When NaP7 (space group #142) is calculated with r2SCAN + SOC, the r2SCAN band gap with spin-orbit coupling is 1.97 eV.

We ran r2SCAN on YScAu (space group P-62m) and found that its unscreened free-electron (Drude) plasma energy is 1.86 eV, its unscreened plasma energy (minimum over polarisation directions) is 1.55 eV, its lowest plasmon frequency is 12.29 eV, its plasmonic quality factor −ε1/ε2 at 633 nm is 0.23, its absorptance averaged over the solar spectrum in the opaque limit is 47 % and its luminous transmittance T_lum for a 10 nm thin film is 36 %.

We ran r2SCAN on Rb2IrTe3O12 (space group C2/m) and found that its density-of-states mass of conduction electrons is 1.6 m_0, its 300 K effective density of conduction-band states NC is 4.8e+19 cm^-3, its energy distance to the next-lowest conduction band with the same spin orientation is 1.21 eV, its energy offset to the CBM of the other spin channel is 0.85 eV, its effective mass of a hole (m*h) is 2.2 m_0 and its density of states effective mass of holes is 1.8 m_0.

When CsPbYCl6 (space group #149) is calculated with r2SCAN+rVV10, the theoretical direct gap Eg^dir is 5.01 eV and the bandgap calculated with spin–orbit coupling (SOC) is 4.02 eV.

When L12 ThIn3 is calculated with r2SCAN, the Drude plasma frequency is 6.47 eV, the r.m.s. Fermi speed is 9.37 ×10⁵ m/s and the electrical resistivity times electron MFP is 11.4 ×10⁻¹⁶ Ω m².

We ran r2SCAN+rVV10 shifted to the HSE06 gap on C9H8BrN3O (space group #2) and found that its direct-transition absorption onset at α = 1 × 10⁴ cm⁻¹ is 4.29 eV, its theoretical absorption onset energy minus bandgap is 0.11 eV, its direct-transition absorption onset at α = 10 × 10⁴ cm⁻¹ is 4.33 eV, its direct-transition absorption coefficient α(589 nm) is 0.00 per μm and its photovoltaic efficiency limit of a 0.5 μm film from direct optical transitions is 0.0 %.

We ran r2SCAN+rVV10 on TcI4 (space group P2/c) and found that its mean atomic spin moment of technetium including its induced spin density is 3 μ_B.

When Sc4Au5Al (space group #123) is calculated with r2SCAN, the L* value is 76, the a* (CIELAB colour) is 4, the CIELAB b* (+ yellow, − blue) is 14 and the chroma in the CIE L*a*b* colour space is 14.

When Pd2SnSb (space group #51) is calculated with r2SCAN, the spectral width of the hyperbolic regime is 0.00 eV and the absorptive part ε2 of the interband dielectric function averaged from 800 to 2500 nm is 38.

When NH4Y(C2O4)(SO4)·H2O (space group #14) is calculated with r2SCAN+rVV10, the average QTAIM charge of N is -1.15 e, the average QTAIM charge of H is 0.55 e, the average QTAIM charge of Y is 2.37 e, the average QTAIM charge of C is 1.76 e, the average QTAIM charge of S is 4.11 e and the average QTAIM charge of O is -1.35 e.

We ran r2SCAN+U on Ca2Co3O8 (space group #186) and found that its site-projected magnetic moment of Co is 0.86 μ_B.

When CaIn2Bi (space group P4/mmm) is calculated with r2SCAN+rVV10, the cell volume per atom is 27.4 Å³ per atom.

We ran r2SCAN+rVV10 shifted to the HSE06 gap on C10H18N2NiO8 (space group P21/c) and found that its direct-transition absorption onset at α = 1 × 10⁴ cm⁻¹ is 4.55 eV, its theoretical absorption onset energy minus bandgap is 0.14 eV, its direct-transition absorption onset at α = 10 × 10⁴ cm⁻¹ is 4.60 eV, its direct-transition absorption coefficient α(589 nm) is 0.00 per μm and its photovoltaic efficiency limit of a 0.5 μm film from direct optical transitions is 0.0 %.

We ran r2SCAN+U on Cu4OF5 (space group P2/c) and found that its magnetic moment per atom is 0.00 μB/atom.

When ErPt (space group Pnma) is calculated with r2SCAN, the D(EF) with spin-orbit interaction is 0.52 per eV per atom.

We ran r2SCAN + SOC on Ba3NbO6 (space group P1) and found that its MAE/V is 0.0036 MJ/m³, its MAE is 0.0020 meV per magnetic atom and its spin magnetization is 0.07 T.

When CaFePoO6 (space group #163) is calculated with r2SCAN+U, the effective mass of electrons in the (001) plane is 2.8 m_0 and the me* along c is 5.6 m_0.

When Co10B3Sb (space group #225) is calculated with r2SCAN, the magnetic moment per atom is 0.76 μB/atom.

When PrNdO2S (space group #156) is calculated with r2SCAN, the cell volume per atom is 18.9 Å³ per atom.

When YIr2Al2 (space group #139) is calculated with r2SCAN, the DOS at the Fermi level is 0.47 per eV per atom.

When Cs2CeAcS4 (space group #10) is calculated with r2SCAN+rVV10, the E_above_hull is 8 meV per atom, the cohesive energy of the solid is 4.91 eV/atom, the crystal density is 4.78 g cm⁻³ and the formation enthalpy with spin-orbit coupling is -2.152 eV/atom.

When Cs2(PF6)I (space group R-3m) is calculated with r2SCAN, the average QTAIM charge of Cs is 0.90 e, the average QTAIM charge of P is 4.00 e, the average QTAIM charge of I is -0.82 e and the average QTAIM charge of F is -0.83 e.

When CsNaAl2Cl8 (space group R-3) is calculated with r2SCAN+rVV10, the E_above_hull is 0.0 meV per atom, the cohesive energy of the solid is 3.73 eV/atom and the crystal density is 2.49 g cm⁻³.

We ran r2SCAN+rVV10 shifted to the HSE06 gap on C25H30Cl2FeN6O8 (space group P1) and found that its refractive index n (λ → ∞) is 1.72, its ε∞ is 2.96, its refractive index n (λ = 589 nm) is 1.76, its Δn(λ → ∞) is 0.108, its double refraction for 589 nm light is 0.112 and its Abbe number is 22.

When BaFeRuO6 (space group #149) is calculated with HSE06, the theoretical direct gap Eg^dir is 0.88 eV.

We ran r2SCAN on YPt6Cu (space group #123) and found that its dNN(Pt–Cu) is 2.72 angstrom, its NN Pt–Pt separation is 2.72 angstrom and its dNN(Y–Pt) is 2.82 angstrom.

We ran r2SCAN on Ba2Au4Zn3Bi (space group P-4m2) and found that its volume-normalized absorption cross section of a small nanosphere in water (400–700 nm) is 24 μm²/μm³ and its volume-normalized absorption cross section of a small nanosphere in water (700–1350 nm) is 4.5 μm²/μm³.

When BaSr3Ca2 (space group #63) is calculated with r2SCAN, the theoretical E_gap is 0.00 eV.

We ran r2SCAN+rVV10 on Ag2SiF7 (space group #15) and found that its Vzz at the Ag nucleus is -13.4 ×10²¹ V/m², its EFG asymmetry parameter η at the Ag site is 0.82, its Vzz at the Si nucleus is -0.31 ×10²¹ V/m² and its EFG asymmetry parameter η at the Si site is 0.42.

When CuScSnSe3 (space group #11) is calculated with r2SCAN, the C44 is 10.7 GPa, the C55 is 31.1 GPa, the C66 is 26.5 GPa, the C15 is -5.1 GPa, the C25 is -1.9 GPa and the C35 is -3.9 GPa.

When PuHSe (space group #187) is calculated with r2SCAN, the cell volume per atom is 17.8 Å³ per atom.

We ran r2SCAN on Zr3Ni8Zn (space group #160) (remark: metallic, and in good metals electrons carry most of the heat) and found that its B/G ratio is 2.33, its speed of sound (longitudinal) is 5.81 km s⁻¹, its speed of sound (transverse waves) is 3.03 km s⁻¹, its average sound velocity is 3.39 km s⁻¹, its Debye temperature TD is 427 K and its minimum lattice thermal conductivity κ_min is 1.2 W/(m·K).